Simulation summary

SrCuScSe$_{3}$ (space group Cmcm)
functional: r²SCAN+rVV10
reaction energy for release of solid selenium: 0.85 eV per Se atom
mass of selenium liberated in step 1 relative to initial sample mass: 9.1 %